Simulation summary

## amorphous Al₂O₃ on an amorphous In₃GaZn₂O₈ substrate, Al atom (bonded to 4 O at 1.77 to 1.91 Å and 1 N at 1.99 Å; bonded to the added N; 5.1 Å into the amorphous Al2O3 from the interface) at an O vacancy with added N (charge -1; 5.3 Å into the amorphous Al2O3 from the interface) in a stack
hybrid DFT (HSE06) results
remark: one small model of the interface
ground-state intrinsic atomic orbital (IAO) charge on the aluminum atom: 1.30 e

## amorphous HfO₂ on an amorphous Al₂O₃ substrate, Al atom (bonded to 3 O at 1.83 to 1.87 Å and 1 Hf at 3.09 Å; 1.5 Å from the defect's centre; 1.1 Å into the amorphous Al2O3 from the interface) at an O vacancy (charge -2; 0.5 Å into the amorphous Al2O3 from the interface) in a stack
hybrid DFT (HSE06) results
remark: one small model of the interface
ground-state intrinsic atomic orbital (IAO) charge on the aluminum atom: 0.65 e